Simulation summary

We ran rev-vdW-DF2 on SiH3 adsorbed on the clean NiSi(010) surface, indexed in the Pnma setting with b shortest (coverage 0.89 × 10¹⁴ cm⁻², molecular state) (remark: may include a relaxation of the slab itself; the thin slab distorts; the surface is metastable, as it has a lower form; at best metastable, as a reacted form is lower in r2SCAN+rVV10) and found that its shortest bond from adsorbate Si to surface Ni is 2.33 Å.